amorphous InGaZnO4 surface with OH at an areal density of 6.9 nm⁻², N atom (in C8H19N2Ta; bonded to C and Ta) of the adsorbed product of the step O-H* + O-Ta(NtBu)(NEt2)2* → (O)2Ta(NtBu)(NEt2)* + HNEt2 (earlier: Ta(NtBu)(NEt2)3 binds at O-H and loses NEt2 as HNEt2), coverage 0.86 per nm² / r2SCAN ΔSCF on r2SCAN+rVV10 geometries (remark: not checked against measurements; one small patch, and a learned potential made the glass; the surface is metastable, as it has a lower form; the product may have lower forms) / core-level N 1s binding-energy shift (relative to N bonded to C and Ta in gaseous Ta(NtBu)(NEt2)3): -0.77 eV / initial-state part of the N 1s shift (relative to N bonded to C and Ta in gaseous Ta(NtBu)(NEt2)3): -0.08 eV / final-state (screening) part of the N 1s shift (relative to N bonded to C and Ta in gaseous Ta(NtBu)(NEt2)3): -0.69 eV
Mo(CO)6* → Mo(CO)5* + CO* on tetragonal MoSi2(112) (Si-terminated) with 3.6 N(CH3)2/nm² preadsorbed, 1.65 nm² cell / optB88-vdW//rev-vdW-DF2 (remark: the same calculation in rev-vdW-DF2 missed its lab check on clean surfaces' barriers) / barrier height from the adsorbed reactant to the transition state: 1.74 eV / E_TS − E(gas-phase reactant): 1.13 eV
amorphous oxide with a metal composition of In:Ga:Zn = 2:3:1, O atom (bonded to 1 In, 1 Ga and 1 Zn; 2.79 Å from the defect) at an O vacancy holding one H (charge +1; as H on metal; the missing O was bonded to 3 In; nearest metals In at 2.0 Å, In at 2.1 Å, In at 2.4 Å, Ga at 3.1 Å and Zn at 3.3 Å) / r²SCAN (remark: such values missed their lab check; a learned potential made the glass) / electric quadrupole coupling constant C_Q of the O-17 nucleus: 5.30 MHz / asymmetry parameter η of the electric field gradient tensor: 0.41
AuAl2 (Fm-3m), isolated 0.69 nm thick (111) slab, 6 atomic layers, both faces Al-terminated and cut 0.87 Å above the next Au layer, 300 K, current along [10-1] / RPBE on rescaled r2SCAN geometries (remark: not checked against measurements) / width-normalized ballistic conductance: 7.04 G₀/nm / G_ballistic/A: 0.775 ×10¹⁵ S/m² / ballistic conductance per unit area normalised by its bulk value: 1.11 / CRTA conductivity divided by the bulk value at identical τ: 0.725
hydroxylated m-HfO2(-111) (2.3 terminal OH nm⁻², 2.3 bridging OH nm⁻²), reaction O-H* + ZrBr4 → O-ZrBr3* + HBr (first ligand exchange), 1.31 nm² cell / HSE06-D3(BJ)//r2SCAN+rVV10 (remark: not checked against measurements; other bonds change too) / reaction energy after byproduct desorption, relative to the separated reactants: -1.56 eV / reaction energy ΔE from non-interacting reactants to adsorbed products, desorption not included: -2.26 eV / ΔE_des (gaseous product): 0.71 eV
BN (F-43m), cobalt incorporated on the boron sublattice (Co_B), charge +1, spin 1/2, about Cs symmetry, nucleus: B with 4 N at 1.55 to 1.56 Å, 2.65 Å from the atom with the most spin, mean of 2 alike / HSE06 (remark: in a test radical the isotropic part was over 25% off the all-electron value) / smallest-magnitude ¹¹B A-tensor principal component: 5.10 MHz / intermediate-magnitude principal value of the ¹¹B hyperfine tensor: 5.40 MHz / ¹¹B hyperfine tensor eigenvalue of largest magnitude: 9.32 MHz / core spin-polarisation contribution to the ¹¹B Fermi contact term: -0.60 MHz
alpha-quartz SiO2 (P3221), sulfur-magnesium pair (S_O–Mg_Si), charge +1, spin 1/2, about C1 symmetry, nucleus: S with 1 O at 1.59 Å and 1 Si at 2.32 Å, part of the defect and with the most spin / DD-PBE0 on HSE06 geometries (remark: this charge is never the stable one) / ³³S nuclear quadrupole coupling constant: -35.8 MHz / atomic spin population (Voronoi partitioning): 0.712 electrons
TiN(001)/m-HfO2(010)/TiN(001) stack with 3.7 extra O atoms per nm², Hf atom (bonded to 7 O at 2.15 to 2.28 Å and 1 N at 2.19 Å; bonded to the added N; 3.1 Å into the monoclinic HfO2(010) from the electrode's outer plane) at N on O's site (2.1 Å into the monoclinic HfO2(010) from the electrode's outer plane) in a stack / LAK ΔSCF on r2SCAN geometries (remark: atoms' shifts narrowly missed their lab check; one small model of the interface; the oxide's binding energies are probably too high) / shift in Hf 4f core-electron binding energy (CEBE) on going from HfF4 gas (vacuum-level zero) to the solid (Fermi-level zero): -8.14 eV
bare Ru(0001), surface Ru atom (bonded to 9 Ru, and to 2 C of the adsorbate; 0.1 Å above the adsorbate-free surface's top heavy atom) beside intact adsorbed Pt(MeCp)Me3, coverage 0.99 per nm² / r2SCAN+rVV10 (remark: partly dissociated, with a bond stretched by over 18%; at best metastable, as a reacted form is lower) / shortest Ru–Ru bond: 2.59 Å / longest Ru-Ru bond distance: 2.78 Å / shortest surface–adsorbate Ru–C distance: 2.20 Å / distance from Ru to its farthest bonded C neighbour in the adsorbate: 2.29 Å
Ge, indium–vacancy pair (v_Ge–In_Ge), at the measured lattice, charge 0, spin 1/2, about C2h symmetry, nucleus: Ge with 4 Ge at 2.44 to 2.45 Å, 4.13 Å from the atom with the most spin, mean of 4 alike / HSE06 (remark: probably depends on the cell's size; sensitive to the k-mesh; the isotropic part lacks core polarization) / isotropic hyperfine coupling A_iso of the ⁷³Ge nucleus: -8.73 MHz / ⁷³Ge anisotropic hf coupling A_aniso (A∥ = A_iso + 2A_aniso): -1.08 MHz
GaN, lithium incorporated on the gallium sublattice (Li_Ga), charge -2, C3v symmetry, local vibrational mode: the 2nd highest of 7, mostly of atoms other than the defect's Li / PBEsol at r2SCAN's lattice (remark: may lie within the host's longitudinal optical band) / harmonic vibrational wavenumber: 726 cm-1
In-Ga-O in the amorphous phase (In:Ga at. ratio 1:1), O atom (bonded to 1 In and 2 Ga; 2.87 Å from the defect) at an O vacancy holding one H (charge -1; as H on metal; the missing O was bonded to 2 In and 1 Ga; nearest metals Ga at 1.9 Å, In at 2.3 Å, In at 2.5 Å, In at 3.6 Å and Ga at 3.7 Å) / r²SCAN (remark: not checked against measurements; a learned potential made the glass; it may ionize in a larger cell; metals trap two of the electrons, and in HSE06 such forms are almost never as stable as charge +1; without the cell's charged background, about 0.2 eV higher per unit of positive charge; with the core hole its sign may differ) / ΔE_B(O 1s, initial state) with respect to the pristine-film O average: 0.04 eV / O 1s binding energy shift without final-state effects, relative to the same atom in the absence of the defect: 0.01 eV
otherwise H-terminated 3C-SiC(001)-(2×1) surface, reaction H(g) + CH3* → CH4(g) (abstraction by a radical) at a surface Si atom, a neighbouring Si bears H, 1.52 nm² cell / HSE06-D3(BJ)//r2SCAN+rVV10 (remark: r2SCAN+rVV10 missed its lab check on barriers; a higher saddle may lie on the way; the surface has already gained unpaired spins) / activation energy from the adsorbed state: 1.40 eV
COOH adsorbed on a (111) rhodium surface already carrying 1.9 ethylcyclopentadienyl ligands per square nanometer, 1.57 nm² cell / RPBE//rev-vdW-DF2 (remark: the same calculation in rev-vdW-DF2 missed its lab check on clean surfaces; the clean surface's cell may differ in width) / weakening of adsorption relative to the clean surface (positive if weaker): 0.03 eV
reaction SiF3-OAl(OH)2(H2O) + HF2⁻ (aqueous Si–O cleavage, Al silicate cluster model), 3 further explicit waters, etchant at 1 mol/L, associative path / LC-ωPBE-D3(BJ)/SMD//B3LYP-D4 (remark: this method missed its lab check; includes the metal's uptake of water; the metal may hold too few waters; forms with a further bridge, which can be much lower, were left out) / free energy of the Si–O bond-breaking transition state TS4 relative to the isolated reactants at 25 °C: -2.2 kJ/mol / relative free energy of the product complex (PC) at 25 °C, with the sum of the isolated reactants set to zero: -20.4 kJ/mol
single ruthenium adatom at the B-type step edge, with its triangular microfacet, on osmium (0001) / transition-state theory on RPBE with r2SCAN+rVV10's prefactor (remark: the same calculation in r2SCAN+rVV10 missed its lab check on barriers; functionals disagree on its spin) / interlayer mass-transport rate per path, hopping mechanism, downward, at 25 °C: 2e+07 s⁻¹ / interlayer mass-transport rate per path, hopping mechanism, downward, at 100 °C: 2e+08 s⁻¹ / interlayer mass-transport rate per path, hopping mechanism, downward, at 250 °C: 2.8e+09 s⁻¹ / interlayer mass-transport rate per path, hopping mechanism, downward, at 400 °C: 1.2e+10 s⁻¹
gas-phase reaction BCl2I + HI → BClI2 + HCl / CCSD(T)//ωB97X-D3(BJ) (remark: the same calculation in ωB97M-V missed its lab check on activation energies; its basis overbinds saddles with such heavy atoms, so the barrier is probably too low) / Δ‡H at 298 K (singlet PES, referenced to separated reactants): 100.4 kJ/mol
clean α-Al2O3(0001) slab, C atom (in C2H6ClSi; bonded to 3 H and Si; C-Si 1.88 Å) of reacted SiMe2Cl2 (split into C2H6ClSi (on O) and Cl (on Al)), coverage 0.73 per nm² / HSE06 ΔSCF on r2SCAN+rVV10 geometries (remark: not checked against measurements; other products may be lower) / core-level C 1s binding-energy shift (relative to C bonded to 3 H and Si in gaseous SiMe2Cl2): -1.00 eV
CH3OH on (211)-oriented iridium with a preadsorbed MeCp density of 1.6 × 10¹⁴ cm⁻², 1.82 nm² cell / rev-vdW-DF2 / minimum adsorbate–surface O–Ir distance: 2.27 Å / C–H bond distance in the adsorbate: 1.10 Å / C–O bond distance in the adsorbate: 1.45 Å / O–H bond distance in the adsorbate: 0.99 Å
V_O+N near the a-Al2O3/SnO(001) interface, 2.7 Å into the SnO from interface 1 / HISS (remark: one site in one model; shallow levels aren't counted) / q (E_VBM ≤ E_F ≤ E_CBM, SnO): -1 e
TaN (P-62m), ε-phase structure / RPBE / a-axis lattice constant: 5.252 Å / length of lattice vector c: 2.936 Å; vs lab value: a = 5.191, c = 2.906 Å (ε, hexagonal)
an NbOI2-type monolayer of NbOFCl (F above, Cl below), in a form with the cell's two metals shifted opposite ways, on its own relaxed lattice / LDA (remark: not checked against measurements; it has no polar well) / total energy with respect to the polar structure: -0.15 meV per 8-atom cell
wurtzite AlN (P63mc), Be on Al's site next to Hf on Al's site, in its lowest form at each charge / DD-r2SCAN (remark: not checked against measurements) / relaxation volume ΔV_rel of the 0 charge state: 3.2 Å3 / rate of change of formation energy with (001) in-plane biaxial tensile strain at charge 0: -151 meV/% / lowest slope of formation energy vs. tensile strain among defect orientations, uniaxial stress along [100], charge 0: -55 meV/% / dE_f/dε for uniaxial stress ∥ [100] (ε > 0 in tension, q = 0, max. over orientations): -51 meV/%
Mo2C (Pbcn), vacancy-mediated migration of manganese, on Mo's site, paired with a vacancy of Mo, axes a < c < b / optB86b-vdW on r2SCAN geometries (remark: not checked against measurements; a lower path may be missing; activation energies built on it missed their lab check) / migration energy along [100]: 2.65 eV / upper bound on the migration barrier within the (010) plane: 2.75 eV / upper-bound activation energy for migration in three dimensions: 2.75 eV / highest saddle-point energy for solute jumps, relative to the most stable solute–vacancy pair: 1.97 eV